Computed values

GGA-PBEsol predicts that Cs5H4F [R-3m] has a C13 of 8.24 GPa, a C33 of 20.24 GPa, a C44 of 10.62 GPa, a Hill-averaged Poisson ratio of 0.230, a longitudinal wave velocity of the polycrystalline aggregate of 2.438 km s⁻¹ and a v_t (polycrystal) of 1.444 km s⁻¹.
GGA-PBEsol gives LiIrS2 [P3m1] a C13 of 46.10 GPa, a C33 of 80.25 GPa, a C44 of 4.69 GPa and a Hill-averaged Poisson ratio of 0.378.
GGA-PBEsol gives Zn2NiRu [P4/mmm] a C13 of 173.2 GPa, a C33 of 229.8 GPa, a C44 of 130.0 GPa and a Hill-averaged Poisson ratio of 0.384.
GGA-PBEsol predicts that Zn5Mg3S5Se3 [P3m1] has a C13 of 40.81 GPa, a C33 of 113.1 GPa, a C44 of 20.46 GPa, a Hill-averaged Poisson ratio of 0.330, a longitudinal wave velocity of the polycrystalline aggregate of 5.054 km s⁻¹ and a v_t (polycrystal) of 2.546 km s⁻¹.